Formula & Symmetry & System & Theory & CBM effective mass [m_e] \\
\hline
AlGa₂As₃ & Imm2 & +4.5% biaxial strain in the (001) plane, other dimensions held & GLLB-SC & 0.04 \\
CsLi3S2 & P-3m1 & - & DFT-r2SCAN & 0.44 \\